Calculated properties

Within r²SCAN, Ti2Ru3As2 (01-12) [R3m, #160] (Ru-terminated, with 2 Ti beneath, from the bulk band edges) is found to have an ionization potential of 3.94 eV.

Within HSE06, scheelite-type KTcO4 (110) [I41/a, #88] (O-terminated, with O beneath, from the bulk band edges) is found to have an ionization potential of 8.76 eV.

Within r²SCAN, Zn3BeO4 (110) [Pmn21, #31] (BeO-terminated, with ZnO beneath, from the bulk band edges) is found to have an ionization potential of 6.58 eV.

Within HSE06, Cd3BeS4 (110) [I-42m, #121] (S-terminated, with 2 Cd beneath, from the bulk band edges) is found to have an ionization potential of 6.62 eV.

β-Ba2TiO4 (010) (terminated by half a plane of Ba2O2, with Ba, 2 O, Ti, O, O, Ti, 2 O, Ba and Ba2O2 beneath, from the bulk band edges) was studied in HSE06, where its ionization potential equals 5.18 eV.

Within HSE06, Ruddlesden-Popper Ca4Ti3O10 (100) (terminated by 3 O, with 2 O beneath, from the bulk band edges) is found to have an ionization potential of 7.15 eV.

Within HSE06, the (110) surface of InVO4 [Cmcm] (ending in half a plane of In over O, from the bulk band edges) is found to have an ionization potential of 8.54 eV.

TlF (100) [Pbcm, #57] (Tl-terminated, with F beneath, from the bulk band edges) was studied in HSE06, where its ionization potential equals 6.02 eV.

half-Heusler VRuSb (110) (VRuSb-terminated, with VRuSb beneath, from the bulk band edges) was studied in HSE06, where its ionization potential equals 4.69 eV.

Within r2SCAN+rVV10, the (10-11) surface of BaMg2Sb2 [P-3m1] (ending in Mg over Sb, from the bulk band edges) is found to have an ionization potential of 3.86 eV.

Ag3PS4 (110) [Pmn21, #31] (Ag-terminated, with AgS2 beneath, from the bulk band edges) was studied in HSE06, where its ionization potential equals 5.92 eV.

Within r²SCAN, ZnScRhO4 (011) [Imma, #74] (terminated by half a plane of Sc, with Zn beneath, from the bulk band edges) is found to have an ionization potential of 3.22 eV.

Within HSE06, Sr2SnO4 (001) [P42/ncm, #138] (terminated by 2 O, with 2 Sr beneath, from the bulk band edges) is found to have an ionization potential of 5.33 eV.

Within r2SCAN+U, Ba3Cr2MoO9 (11-20) [P63/mmc, #194] (terminated by 2 O, with O beneath, from the bulk band edges) is found to have an ionization potential of 5.20 eV.

Within r²SCAN, the (10-14) surface of NaN3 [R-3m] (ending in N over NaN, from the bulk band edges) is found to have an ionization potential of 5.84 eV.

The (101) surface of SrPdF4 [I4/mcm] (ending in F over Sr, from the bulk band edges) was studied in r²SCAN, where its ionization potential equals 4.99 eV.